GGA-PBEsol gives a N substitutional on S paired with a vacant S site in 2H-MoS2 (2H polytype, at the measured lattice, charge 0, Cs but nearly C3v symmetry, local vibrational mode: the highest of 3) a harmonic frequency of 681 cm⁻¹.

r²SCAN+rVV10 gives a short-circuited IrO2(100)/Hf0.5Zr0.5O2(001)/IrO2(100) capacitor with a polar Pca2_1 film and O-terminated electrodes (8 cation planes thick, ordered alloy, rutile IrO2 strained to fit the film, abrupt single-domain model, polarization counted from cubic fluorite, with 1 O added for each outermost cation at its top interface, polarized away from the top interface, planes counted from the interface that the polarization points away from) (remark: not checked against measurements; the film became distorted at an interface) an out-of-plane polar shift between the cation and anion sublattices at cation layer 1 of -0.12 angstrom, an out-of-plane polar shift between the cation and anion sublattices at cation layer 2 of 0.15 angstrom, an out-of-plane polar shift between the cation and anion sublattices at cation layer 3 of 0.17 angstrom, an out-of-plane polar shift between the cation and anion sublattices at cation layer 4 of 0.17 angstrom, an out-of-plane polar shift between the cation and anion sublattices at cation layer 5 of 0.17 angstrom and an out-of-plane polar shift between the cation and anion sublattices at cation layer 6 of 0.17 angstrom.

PBE0-D3(BJ)//ωB97X-D3(BJ) predicts that the gas-phase reaction Al(N(CH3)2)3 + Cl → Al(CH3NCH2)(N(CH3)2)2 + HCl has an enthalpy change from reactants to products at 298 K of -58.6 kJ/mol.

r²SCAN gives an H atom (neighbours In at 1.70 Å (which has 4 O), In at 2.03 Å (4 O); nearest O at 2.30 and 2.52 Å) at an O vacancy with one H 2.3 Å away (charge -1; as H on metal; the missing O was bonded to 4 In; the metals nearest to the vacant site are Ga at 1.6 Å, In at 2.2 Å, In at 2.3 Å, In at 2.6 Å and In at 3.7 Å) in amorphous oxide of In and Ga in the atomic ratio 3:1 (remark: such values missed their lab check, which had only other elements; a learned potential made the glass; it may ionize in a larger cell; metals trap two of the electrons, and in HSE06 such forms are almost never as stable as charge +1) a nuclear quadrupole coupling constant C_Q of ²H of 0.083 MHz and a quadrupolar asymmetry parameter ηQ of 0.14.